DFT results

crystal; space group; system; functional; remark; result
amorphous MoO3 with 4.1 OH per nm² (a model of molybdenum's native oxide); -; "reaction [C2H3O2]* + Ru(tmm)(CO)3 → [C2H3O2]Ru(tmm)(CO)2* + CO (Ru(tmm)(CO)3 = tricarbonyl(trimethylenemethane)ruthenium) at a full inhibitor layer of acetic acid (bound by AcOH + OH* → C2H3O2* + H2O; 4.1 per nm²), less one molecule per cell,, 1.46 nm² cell, gas at 10 Pa"; transition-state theory on r2SCAN+rVV10; "not checked against measurements; a structure isn't fully relaxed; an unconfirmed saddle; one patch of a glass that a learned potential made; the reference layer relaxed to a lower form; with estimated vibrations"; "log10 of the prefactor of the reaction from the adsorbed state in s⁻¹ at 250 °C 13.2; decadic logarithm of the rate coefficient in s⁻¹ for reaction out of the adsorbed state at 250 °C -3.9"
GaP; -; Sb_Ga defect, best-case growth conditions for incorporation, μ_Sb = 0 eV and μ_Ga = -1.05 eV with the elemental standard states as zero; r2SCAN with HSE06 band edges; "the defect may not keep this charge in a larger cell; not checked against measurements"; defect formation energy at the valence band maximum (q = -3) 9.59 eV
hexagonal InN; P6_3mc, hexagonal; Y_In at the (0001) I2 stacking fault, defect charge of 0; r²SCAN; -; "Bader charge of Y at the site nearest the fault plane 2.01 e; distance between yttrium and its closest atom, for Y on the site nearest the fault plane 2.236 Å; yttrium Bader net charge away from the fault (bulk-like site) 2.02 e; dNN(Y) far from the fault 2.236 Å; defect relaxation volume away from the fault, in the bulk-like region 4.9 Å^3"
pair of neutral N and S atoms in vacuum; -; lowest-energy state found, with respect to the isolated atoms; scalar-relativistic MP2; not checked against measurements; "interaction energy at a separation of 0.1 Å 8464.4 eV; interaction energy at a separation of 0.125 Å 5951.1 eV; interaction energy at a separation of 0.15 Å 4408.5 eV; interaction energy at a separation of 0.2 Å 2664.4 eV; interaction energy at a separation of 0.25 Å 1715.6 eV; interaction energy at a separation of 0.3 Å 1143.3 eV"
rutile TiO2; P42/mnm; Cu on Ti's site, charge 0, spin 3/2, about C1 symmetry, nucleus: O with 3 Ti at 1.93 to 2.03 Å, 4.58 Å from the atom with the most spin, mean of 2 alike; r2SCAN on HSE06 geometries; a lower, rearranged state exists; "e²qQ/h for ¹⁷O 1.32 MHz; local spin population from Voronoi analysis 0.031 electrons"
gas-phase dissociative electron attachment e⁻ + InMe2(GeH3) → InMe(GeH3) + CH3⁻; -; -; CCSD(T)//ωB97X-D3(BJ); not checked against measurements; reaction threshold energy from thermochemistry at 0 K 2.62 eV
dissociative ionization of gas-phase CoHF by electron impact to give CoF⁺ + H + 2e⁻; -; -; r2SCAN-D4//ωB97X-D3(BJ); not checked against measurements; reaction threshold energy from thermochemistry at 0 K 11.65 eV
hexagonal GaN; P6_3mc, hexagonal; glide on (0001) with slip vector 1/3[1-100], glide set, p = 10×10²⁰ cm⁻³; LDA on r2SCAN geometries; not checked against measurements; "unstable stacking fault energy γ_usf with relaxation only normal to the slip plane 1801 mJ/m²; generalised stacking fault energy at complete slip, with relaxation restricted to the normal direction 39.9 mJ/m²"